{"formula": "thermal ALD of Ir on Ir(211) from Ir(CH2CHCHCH2)Cp, then HCOOH", "case": "doses: 10 Pa for 2 s then 100 Pa for 10 s, with 5 s purges", "xc": "a mean-field microkinetic model on optB88-vdW//rev-vdW-DF2 (worse than guessing on published processes)", "remark": "this model missed its lab check; every site acts as a step edge in the model; the precursor already loosens a ligand as it lands; the model has no sink for the precursor's carbon, so any that stays limits growth; self-limited growth, with solid C favoured", "net Ir growth per cycle (100 °C) [atoms/nm²]": 4.1}
{"formula": "thermal ALD of IrSi on Si-terminated IrSi(011) (axes b < a < c) from IrCl(CO)3, then Si2H6", "case": "doses: 10 Pa for 2 s then 100 Pa for 10 s, with 5 s purges", "xc": "a mean-field microkinetic model on RPBE//rev-vdW-DF2 (worse than guessing on published processes)", "remark": "this model missed its lab check; growth from the precursor alone may be false; the model has no sink for the precursor's carbon, so any that stays limits growth; some by-products' volatility is assumed; self-limited growth; the cycles swing, perhaps falsely, and their mean is taken", "net Ir growth per cycle (200 °C) [atoms/nm²]": 3.3, "net Si growth per cycle (200 °C) [atoms/nm²]": 3.4}